Calculated properties

- amorphous In-Ga-Zn oxide (In:Ga:Zn = 1:3:2), O atom (bonded to 1 Ga and 2 Zn; 3.50 Å from the defect) at an O vacancy holding one H (charge -1; as H on metal; the missing O was bonded to 2 Ga and 1 Zn; nearest metals Ga at 1.5 Å, Ga at 1.6 Å, Zn at 2.0 Å, Ga at 3.5 Å and Zn at 3.5 Å): HSE06 on r²SCAN geometries (remark: such values missed their lab check; a learned potential made the glass; metals trap two of the electrons, and in HSE06 such forms are almost never as stable as charge +1) electric quadrupole coupling constant C_Q of the O-17 nucleus 4.70 MHz
- amorphous InGaZnO_x (In/Ga/Zn molar ratio 5/1/6), In atom (bonded to 6 O; 3.24 Å from the defect) at interstitial H (charge -1; as a hydroxyl; nearest metals Zn at 2.3 Å, In at 2.5 Å, Ga at 2.8 Å, In at 3.0 Å and Zn at 3.2 Å): HSE06 on r²SCAN geometries (remark: such values missed their lab check, which had only other elements; a learned potential made the glass; it may ionize in a larger cell; metals trap two of the electrons, and in HSE06 such forms are almost never as stable as charge +1; includes a lasting rearrangement of the glass; the sign means little, as η is near 1) ¹¹⁵In nuclear quadrupole coupling constant (C_Q) -120 MHz